Computed values

Calculations on IrF6 adsorbed on Ir(111) with detailed balance with unit sticking on RPBE//rev-vdW-DF2 (remark: the same calculation in rev-vdW-DF2 missed its lab check on binding energies) yield a log10 of the desorption rate constant in s⁻¹ (200 °C) of 3.7, a log10 of the desorption rate constant in s⁻¹ (300 °C) of 5.8 and a log10 of the desorption rate constant in s⁻¹ (400 °C) of 7.3.
With detailed balance with unit sticking on r2SCAN+rVV10//rev-vdW-DF2, we obtain for RuCp2 adsorbed on Ru(0001) (remark: the same calculation in rev-vdW-DF2 missed its lab check on binding energies) a log10 of the desorption rate constant in s⁻¹ (200 °C) of 0.6, a log10 of the desorption rate constant in s⁻¹ (300 °C) of 3.3 and a log10 of the desorption rate constant in s⁻¹ (400 °C) of 5.1.
Calculations on cyclo[C(CH2CH3)(SiH3)CHCHCHCH] adsorbed on the Ni-terminated (100) surface of δ-Ni2Si (lattice axes b < a < c) with detailed balance with unit sticking on rev-vdW-DF2 (remark: this method missed its lab check on binding energies) yield a log10 of the desorption rate constant in s⁻¹ (200 °C) of -12.8, a log10 of the desorption rate constant in s⁻¹ (300 °C) of -7.1 and a log10 of the desorption rate constant in s⁻¹ (400 °C) of -3.1.
With detailed balance with unit sticking on rev-vdW-DF2, we obtain for cyclo[C(CH2CH3)CH2CH2CH2CH] adsorbed on Si-terminated CoSi2(111) (remark: this method missed its lab check on binding energies) a log10 of the desorption rate constant in s⁻¹ (200 °C) of 9.8, a log10 of the desorption rate constant in s⁻¹ (300 °C) of 11.0 and a log10 of the desorption rate constant in s⁻¹ (400 °C) of 11.7.
Calculations on SiHCl3(ads) on NiSi2(111) with Si termination with detailed balance with unit sticking on optB88-vdW//rev-vdW-DF2 (remark: the same calculation in rev-vdW-DF2 missed its lab check on binding energies) yield a log10 of the desorption rate constant in s⁻¹ (200 °C) of 11.2, a log10 of the desorption rate constant in s⁻¹ (300 °C) of 11.9 and a log10 of the desorption rate constant in s⁻¹ (400 °C) of 12.4.
With detailed balance with unit sticking on r2SCAN+rVV10//rev-vdW-DF2, we obtain for adsorbed CH2CHCCH on β-phase Mo2N(001) with a mixed Mo–N termination (remark: the same calculation in rev-vdW-DF2 missed its lab check on binding energies; the program warned about an electronic state) a log10 of the desorption rate constant in s⁻¹ (200 °C) of -23.1, a log10 of the desorption rate constant in s⁻¹ (300 °C) of -15.7 and a log10 of the desorption rate constant in s⁻¹ (400 °C) of -10.6.
With detailed balance with unit sticking on optB88-vdW//rev-vdW-DF2, we obtain for Al(CH3)3(ads) on Al3Ta(110) with Al termination (remark: the same calculation in rev-vdW-DF2 missed its lab check on binding energies; some starts fell apart, so it may be short-lived) a log10 of the desorption rate constant in s⁻¹ (200 °C) of 7.0, a log10 of the desorption rate constant in s⁻¹ (300 °C) of 9.0 and a log10 of the desorption rate constant in s⁻¹ (400 °C) of 10.3.
Calculations on C2H4* on mixed Ru/Si-terminated RuSi(110) (CsCl structure) with detailed balance with unit sticking on rev-vdW-DF2 (remark: this method missed its lab check on binding energies) yield a log10 of the desorption rate constant in s⁻¹ (200 °C) of 6.7, a log10 of the desorption rate constant in s⁻¹ (300 °C) of 8.3 and a log10 of the desorption rate constant in s⁻¹ (400 °C) of 9.5.
Calculations on MoO2I2 on Si-terminated hexagonal MoSi2(10-11) with detailed balance with unit sticking on rev-vdW-DF2 (remark: this method missed its lab check on binding energies) yield a log10 of the desorption rate constant in s⁻¹ (200 °C) of -19.0, a log10 of the desorption rate constant in s⁻¹ (300 °C) of -12.5 and a log10 of the desorption rate constant in s⁻¹ (400 °C) of -7.9.
With detailed balance with unit sticking on RPBE//rev-vdW-DF2, we obtain for HCHO adsorbed on W(110) (remark: the same calculation in rev-vdW-DF2 missed its lab check on binding energies) a log10 of the desorption rate constant in s⁻¹ (200 °C) of 0.0, a log10 of the desorption rate constant in s⁻¹ (300 °C) of 3.0 and a log10 of the desorption rate constant in s⁻¹ (400 °C) of 5.1.
Calculations on AlHCl2 adsorbed on Rh(111) with detailed balance with unit sticking on rev-vdW-DF2 (remark: this method missed its lab check on binding energies) yield a log10 of the desorption rate constant in s⁻¹ (200 °C) of -13.2, a log10 of the desorption rate constant in s⁻¹ (300 °C) of -8.1 and a log10 of the desorption rate constant in s⁻¹ (400 °C) of -4.5.
Calculations on MoH2Cp2 adsorbed on Si-terminated Mo3Si(110) with detailed balance with unit sticking on rev-vdW-DF2 (remark: this method missed its lab check on binding energies) yield a log10 of the desorption rate constant in s⁻¹ (200 °C) of 2.5, a log10 of the desorption rate constant in s⁻¹ (300 °C) of 5.2 and a log10 of the desorption rate constant in s⁻¹ (400 °C) of 7.0.
Calculations on AlI adsorbed on Al/Ni-terminated NiAl(110) with detailed balance with unit sticking on optB88-vdW//rev-vdW-DF2 (remark: the same calculation in rev-vdW-DF2 missed its lab check on binding energies) yield a log10 of the desorption rate constant in s⁻¹ (200 °C) of -8.1, a log10 of the desorption rate constant in s⁻¹ (300 °C) of -3.9 and a log10 of the desorption rate constant in s⁻¹ (400 °C) of -0.9.
Calculations on CH3I adsorbed on Al/Sc-terminated Al3Sc(111) with detailed balance with unit sticking on rev-vdW-DF2 (remark: this method missed its lab check on binding energies) yield a log10 of the desorption rate constant in s⁻¹ (200 °C) of 7.3, a log10 of the desorption rate constant in s⁻¹ (300 °C) of 8.6 and a log10 of the desorption rate constant in s⁻¹ (400 °C) of 9.4.
Calculations on TiI4 adsorbed on Al-terminated Al3Ti(110) with detailed balance with unit sticking on RPBE//rev-vdW-DF2 (remark: the same calculation in rev-vdW-DF2 missed its lab check on binding energies) yield a log10 of the desorption rate constant in s⁻¹ (200 °C) of 7.1, a log10 of the desorption rate constant in s⁻¹ (300 °C) of 8.9 and a log10 of the desorption rate constant in s⁻¹ (400 °C) of 10.1.
With detailed balance with unit sticking on optB88-vdW//rev-vdW-DF2, we obtain for the SiI3CH2CHCH2 adsorbate on the Co/Si-terminated CoSi(100) facet (remark: the same calculation in rev-vdW-DF2 missed its lab check on binding energies) a log10 of the desorption rate constant in s⁻¹ (200 °C) of -4.6, a log10 of the desorption rate constant in s⁻¹ (300 °C) of -0.4 and a log10 of the desorption rate constant in s⁻¹ (400 °C) of 2.5.